First-principles data

- HfCoPdIn [F4̄3m], Ni dopant on a Pd site (Ni_{Pd}), 1-in-8 replacement: PBEsol+DMFT maximum dynamically screened moment of a d shell in the paramagnetic state 0.902 μB, instantaneous d-shell moment (maximum over sites) 1.575 μB
- UCuSb₂ [P4/nmm], (101) surface, thickness t = 11.7 Å: MACE-MPA-0 (machine-learned potential) surface energy σ 0.78 J m⁻²
- TaPt₃Ni [C2/c]: hybrid DFT (HSE06) D(E) averaged from about 0.2 eV below to about 0.2 eV above EF 0.548 states/eV per atom
- scheelite-type CsTcO₄ [I4₁/a], (001) surface, thickness t = 7.0 Å: hybrid DFT (HSE06) calculated energy gap 5.37 eV
- SiTe [Cmc2₁]: mBEEF calculated energy gap 0.66 eV [observed: SiTe (amorphous): optical gap 1.24 eV (mobility edge to mobility edge transition, pump-probe reflectivity)]
- Ni2Au3CuSn6 [P-3m1]: DFT (r2SCAN) lattice constant a 4.161 Å, length of lattice vector c 15.91 Å
- Ta₂NbW₃Mo₆ [Immm], (001) surface, thickness t = 13.4 Å: HSEsol (remark: doubtful: it includes the strain energy of another functional's geometry) surface energy σ 3.50 J m⁻²
- Co₄Pd [P3̄m1]: DFT (r2SCAN) bulk modulus B0 210 GPa
- RbMgH₂F [P4/mmm], neutral H self-interstitial (Hᵢ), 40 atoms/cell: DFT (r2SCAN) maximum host-atom displacement Δr_max 0.371 Å
- MoCo₃Si₅ [P3m1], (112̄0) surface, thickness t = 7.5 Å: DFT (LDA) (remark: doubtful: the k-mesh, or the interpolation on it, may be too coarse) workfunction 5.07 eV
- Ta2Nb2Ru [I4/mmm]: vdW-DF3-opt1 calculated energy gap 0.00 eV
- LiCdBO3 [P-1], (110) surface, 8.8 Å film: hybrid DFT (HSE06) calculated energy gap 3.95 eV
- BaCu2O4 [I41/a], neutral Ba vacancy, 28-atom cell, from the pure elements: SevenNet-l3i5 (machine-learned potential) E_form 8.03 eV
- Mg3VO4 [Cmmm]: DFT (r2SCAN) lattice constant a 6.013 Å, unit cell dimension b 8.486 Å, length of lattice vector c 2.966 Å
- Ni₈N [Fm3̄m]: MACE-MPA-0 (machine-learned potential) vL (polycrystal) 6.232 km/s, polycrystalline transverse sound velocity 3.131 km/s, Debye temperature derived from elastic moduli 479.5 K
- Y₄N₃ [Pm3̄m], O dopant on a N site (O_{N}), 1-in-24 replacement: DFT (PBEsol) (remark: doubtful) substitutional energy -2.73 eV